{"compound": "2H-WSe2", "system": "molybdenum incorporated on the tungsten sublattice neighboring a selenium vacancy, 2H polytype, at the measured lattice, charge 0, atom: W with 5 Se at 2.49 to 2.53 Å and 1 Mo at 3.09 Å, 2.5 Å from the defect", "method": "PBEsol ΔSCF on r2SCAN geometries", "remark": "such values missed their lab check, which had only other elements", "ΔE_B(W 4f) relative to the perfect crystal [eV]": -0.02}